Simulation summary

reaction Ru(EtCp)(dmpd)* → Ru(CH3C(CH)CHC(CH2)CH3)(EtCp)* + H* on Ru(0001) precovered with 1.3 dmpd per nm², 1.59 nm² cell, dmpd: 2,4-dimethylpentadienyl; harmonic transition-state theory on rev-vdW-DF2 (remark: this method missed its lab check on clean surfaces' barriers; may be too fast, as any rise to the separated fragments isn't counted); log10 of the forward rate constant in s⁻¹ (200 °C) 7.3; log10 of the forward rate constant in s⁻¹ (300 °C) 8.2; log10 of the forward rate constant in s⁻¹ (400 °C) 8.9